Calculated properties

Task: estimate the DFT-PBEsol result for MgCdZnSe3 (No. 8).
Answer: computed smallest direct gap 1.294 eV

Q: What does DFT (r2SCAN) give for TiMnIrNi (No. 47) (remark: not the ground state)?
A: The density is 10.89 g/cm³, the mean distance to the nearest neighbour is 2.603 Å, the lattice constant a is 3.503 Å, the lattice constant b is 3.851 Å, the lattice constant c is 3.998 Å and the mean distance from the Ti site to its 12 nearest neighbours is 2.679 Å.

Q: What does DFT (LDA) give for InB4NAs4 (No. 160) ((10-10) biaxial strain, ε_∥ = +2.4%, ε_⊥ = 0) (remark: doubtful: the gap is so narrow that the bands may be crossed or inverted)?
A: The computed smallest direct gap is 0.070 eV.

Q: What does r2SCAN-L give for Ga3N2As (No. 156)?
A: The density of states within about 0.4 eV of the Fermi level is 0.092 states/eV per atom.

Task: estimate the rev-vdW-DF2 result for Sc2Se3 (No. 70) (remark: doubtful: it includes the strain energy of another functional's geometry).
Answer: formation energy -1.75 eV/atom

Task: estimate the r2SCAN+rVV10 result for MnFeIr6Al4 (C2/m) (remark: doubtful: it includes the strain energy of another functional's geometry).
Answer: energy of mixing from MnIr3Al2 and FeIr3Al2 in the P-3m1 structure -11.56 meV/atom

Task: estimate the rVV10 result for Se2Br (No. 12) (at the lattice parameters of Se2Cl).
Answer: lowest optical phonon at the zone centre (negative if imaginary) 46.57 cm⁻¹

Q: What does DFT (r2SCAN) give for Au2InBS4 (No. 82)?
A: The formation energy is -0.29 eV/atom.

Task: estimate the DFT (LDA) result for BaCuZnAs2 (I-4m2) (remark: doubtful: it includes the strain energy of another functional's geometry).
Answer: formation energy -0.56 eV/atom

Q: What does DFT (r2SCAN) give for La4S2TeSeH4 (No. 12) ((001) biaxial strain, ε = +1.6%)?
A: The static dielectric constant is 16.1.

Task: estimate the hybrid DFT (HSE06) result for Li2Ga2Se3Te (C2).
Answer: computed band gap 2.92 eV

Task: estimate the PET-MAD-S 1.6 (machine-learned potential) result for Ga5N2AsSb2 (No. 8).
Answer: formation energy -0.14 eV/atom

Q: What does PET-MAD-S 1.6 (machine-learned potential) give for SiTe2 (I-42d)?
A: The volume is 34.0 Å³/atom.

Task: estimate the HISS+SOC result for TaRh4Al5 (No. 123).
Answer: computed band gap 0.00 eV

Task: estimate the DFT (r2SCAN) result for ScInAlGaN4 (No. 8).
Answer: volume 10.6 Å³/atom

Task: estimate the DFT (LDA) result for Mg2LaAg (No. 216).
Answer: computed band gap 0.00 eV